## m-hafnium(IV) oxide, O-site vacancy next to a substitutional W impurity at the Hf site, charge -1, spin 3/2, on the O site with 3 Hf at a mean 2.08 Å, about C1 symmetry, nucleus: W with 5 O at 2.02 to 2.68 Å, part of the defect and with the most spin
HSE06 results
remark: transition-metal guests' couplings missed their lab check; much of the isotropic part may be the PAW potential's error; the PAW potential made test molecules' isotropic parts too large; the orbital term is left out, and may be large; the isotropic part lacks core polarization; in a test radical the isotropic part was over 25% off the all-electron value
tungsten-183 isotropic HFCC: -92.3 MHz

## ordered Hf0.5Zr0.5O2 [Pc, #7], substitutional W impurity at the Hf site next to a substitutional F impurity at the O site, polar orthorhombic phase, Hf and Zr in alternate (001) planes, charge +1, spin 1, on the O site with 2 Hf and 1 Zr at a mean 2.11 Å, about C1 symmetry, nucleus: W with 6 O at 2.02 to 2.22 Å and 1 F at 2.14 Å, part of the defect and with the most spin
HSE06 results
remark: transition-metal guests' couplings missed their lab check; much of the isotropic part may be the PAW potential's error; the PAW potential made test molecules' isotropic parts too large; the orbital term is left out, and may be large; the isotropic part lacks core polarization; in a test radical the isotropic part was over 25% off the all-electron value
tungsten-183 isotropic HFCC: -190 MHz